| formula | space group | case | functional | remark | result |
|---|---|---|---|---|---|
| an extra Rh atom in amorphous Ru50Zr50 | - | relaxed from the largest voids, mean over sites | DFT-r2SCAN | this method missed its lab check; a learned potential made the glass; single hops understate the barrier to diffusion | energy barrier of the most facile single hop 1.05 eV |
| a-HfO₂ (6.7 OH/nm²) | - | reaction O-H* + Hf(OtBu)4 → O-Hf(OtBu)3* + tBuOH (Hf(OtBu)4 = tetrakis(tert-butoxo)hafnium) at a full inhibitor layer of aniline (bound by aniline + OH* → C6H6N* + H2O; 4.2 per nm²), less one molecule per cell,, 1.19 nm² cell | r2SCAN+rVV10 | a surface atom is drawn up, over an unknown barrier; an unconfirmed saddle; one patch of a glass that a learned potential made | TS H···O distance, shorter reacting contact 1.19 Å; transition-state H-O distance of the reacting pairs, longer of the two 1.23 Å; TS Hf···O distance, shorter reacting contact 2.13 Å; transition-state Hf-O distance of the reacting pairs, longer of the two 2.37 Å |
| T-phase (P42/nmc) ZrO₂ (101) film with 6 layers of metal ions and vacuum on both sides | - | indexed on a 3.6 × 3.6 × 5.2 Å cell, bare, doped with 1 Si for Zr per 45 Å² cell, dopants in the outermost cation layer | r2SCAN+rVV10 | not checked against measurements | mean Si ECoN 3.9; average Si bond length 1.640 Å; average Bader charge of Si 3.19 e; average change in the vectors between bonded atoms far from any dopant 0.01 Å |
| the gas-phase dissociative ionization e⁻ + TeCl(OiPr) → TeCl + OiPr⁺ (rearranged) + 2 e⁻ | - | - | ωB97M-V//ωB97X-D3(BJ) | not checked against measurements | minimum energy thermochemically required for the reaction at 0 K 7.81 eV |
| bond-switching model of amorphous SiO₂ at normal density | - | one CH4 molecule, at one cell's lowest site, centred 3.2 Å from the nearest atom of the undisturbed glass, closest contact H to O 2.65 Å, at rest | r2SCAN+rVV10 | the glass is a bond-switching model | 7th highest harmonic eigenfrequency of the guest with the glass immobilised 1310 1/cm; 8th highest harmonic eigenfrequency of the guest with the glass immobilised 1310 1/cm; 9th highest harmonic eigenfrequency of the guest with the glass immobilised 1300 1/cm; 10th highest harmonic eigenfrequency of the guest with the glass immobilised 190 1/cm; 11th highest harmonic eigenfrequency of the guest with the glass immobilised 150 1/cm; 12th highest harmonic eigenfrequency of the guest with the glass immobilised 110 1/cm |
| aqueous cleavage of the Ga-N bond of Ga(OH)2(H2O)-NHGa(OH)2(H2O) (a cluster model of GaN) by oxalic acid | - | 3 further explicit waters, etchant at 1 mol/L, a path on which the metal first binds the new group | ωB97M-V/SMD//B3LYP-D4 | this method missed its lab check; rough, as its top isn't a saddle; the metal has fewer neighbors than in many solids, so may react far more easily than its film; the metal may hold too few waters; ωB97M-V's barriers on metals are below measured ones; forms with a further bridge, which can be much lower, were left out | electronic part (gas phase) of the Gibbs activation barrier at 25 °C 43.2 kJ mol⁻¹; continuum solvation component of the Gibbs free energy barrier at 25 °C 26.6 kJ mol⁻¹; ZPE part of the Gibbs barrier (25 °C) -8.1 kJ mol⁻¹; ΔH‡_thermal (25 °C, excl. ZPE) 1.6 kJ mol⁻¹; contribution of the entropy of activation to ΔG‡ at 25 °C (−TΔS‡) -3.5 kJ mol⁻¹ |
| β-Si3N4(0001) with 6.0 NH2 and 6.0 NH per nm² | - | surface N atom (bonded to 2 Si, and to Al of the adsorbate; 1.5 Å below the adsorbate-free surface's top heavy atom) beside the adsorbed product of the step N-H* + AlMe2Cl → N-AlMeCl* + CH4, coverage 0.67 per nm² | r2SCAN on r2SCAN+rVV10 geometries | the product may have lower forms | Bader charge on N in the ground state -2.32 e; Bader charge on core-ionised N, counting the hole's positive charge -1.72 e |
| α-Al2O3 | R-3c | interstitial Cu, charge 0, spin 1/2, about C1 symmetry, nucleus: Cu with 6 O at 2.01 to 2.35 Å and 2 Al at 2.12 to 2.28 Å, part of the defect, 2.12 Å from the atom with the most spin | r2SCAN on HSE06 geometries | transition-metal guests' couplings missed their lab check; this charge is never the stable one | ⁶³Cu isotropic hyperfine constant 2860 MHz; ⁶³Cu anisotropic hyperfine constant b (A∥ = a + 2b) 65.0 MHz |
| Ru(CH3NC(CH3)NCH2)(Me-amd)(CO)2 adsorbed on Ru/Si-terminated CsCl-type RuSi(110) | - | Me-amd: N,N'-dimethylacetamidinate | RPBE//rev-vdW-DF2 | the same calculation in rev-vdW-DF2 missed its lab check; some starts fell apart, so it may be short-lived | E_form (ref. Ru(s), CH₄(g), NH₃(g), H₂O(g), H₂(g)) 15.98 eV |
| clean W(110) | - | reaction CF3C2H4SH → C3H4F3S* + H* (by S-H scission), 1.13 nm² cell, gas at 10 Pa | transition-state theory on rev-vdW-DF2//r2SCAN+rVV10 | this method missed its lab check on sticking probabilities; an upper limit; no saddle was found | log10 of the probability of reaction per gas-surface collision at 250 °C 0.0 |
| cubic BAs | - | Hᵢ-V_B complex, in its lowest form at each charge | DFT-HSE06 | not checked against measurements | relaxation volume of the defect with charge -1, electron chemical potential at the VBM 1.7 Å³; relaxation volume for q = -1, EF at the CBM 2.7 Å³; minimum dE_f/dε over defect orientations for biaxial tensile strain in the (001) plane, q = -1, EF at the VBM -54 meV/%; maximum dE_f/dε over defect orientations for biaxial tensile strain in the (001) plane, q = -1, EF at the VBM 40 meV/%; strain derivative of the defect formation energy for uniaxial stress along [110] (tensile strain positive), charge state -1, EF at the VBM, minimum over defect orientations -28 meV/%; maximum strain derivative of the defect formation energy over orientations, uniaxial tension along [110], charge state -1, Fermi level at the VBM 53 meV/% |
| aqueous reaction Si(NH₂)₂(OH)-NH₂ + F⁻ (Si–N cleavage, SiN_x cluster model) | - | 3 further explicit waters, etchant at 1 mol/L, associative path | DLPNO-CCSD(T)/CBS//B3LYP-D4 plus ωB97M-V/SMD solvation | this method missed its lab check; the change with temperature is unreliable; ωB97M-V's Si-N barriers are far below those from measured etch rates | lg(k/s⁻¹) per bond from Eyring theory at 80 °C and c(etchant) = 1 mol/L 1.4 |
| amorphous oxide of Ga and Zn in the atomic ratio 2:1 | - | O atom (bonded to 3 Ga; 3.00 Å from the defect) at interstitial H (charge +1; as a hydroxyl; nearest metals Ga at 2.4 Å, Zn at 2.5 Å, Ga at 2.7 Å, Ga at 2.8 Å and Zn at 2.8 Å) | DFT-r2SCAN | such values missed their lab check; a learned potential made the glass | NQCC C_Q for ¹⁷O 5.66 MHz; EFG tensor asymmetry 0.05 |
| intermediate in the aqueous cleavage of the Ge-O bond of Ge(GeH3)3-OH (a cluster model of germanium) by F⁻ | - | 3 further explicit waters, etchant at 1 mol/L, associative path; at this point: adduct | ωB97M-V/SMD//B3LYP-D4 | - | Wiberg bond index (WBI) for the Ge-O bond to the departing group 0.52; IAO partial charge of the central Ge 0.47 e; IAO partial charge of the leaving oxygen atom -0.84 e; WBI of the newly formed Ge–F bond 0.21 |
| tetragonal (P4mm) PbTiO₃(001) sandwiched between short-circuited Ir(001) electrodes | - | 17 cation planes thick, ending in PbO, fcc Ir strained to fit the film, abrupt single-domain model, planes counted from the interface that the polarization points away from | r2SCAN+rVV10 | not checked against measurements | layer-averaged cation Bader charge (cation layer 7) 1.42 e; layer-averaged cation Bader charge (cation layer 8) 2.28 e; layer-averaged cation Bader charge (cation layer 9) 1.42 e; layer-averaged cation Bader charge (cation layer 10) 2.28 e; layer-averaged cation Bader charge (cation layer 11) 1.42 e; layer-averaged cation Bader charge (cation layer 12) 2.28 e |
| rock-salt MgO with 2 Sr for Mg in 16 formula units | - | one quasi-random cell, stress-free, space group Fmmm, pseudocubic axes a ≤ b ≤ c | r2SCAN+rVV10 | this method missed its lab check | soft-mode frequency ωs in the a direction 149 1/cm; soft-mode wavenumber along b 149 1/cm; frequency of the soft mode polarized along c 136 1/cm; soft-mode share of the a-axis lattice permittivity 0.24; soft-mode fraction of the ionic dielectric constant along b 0.24; c-axis soft-mode contribution normalized to the c-axis ionic dielectric constant 0.54 |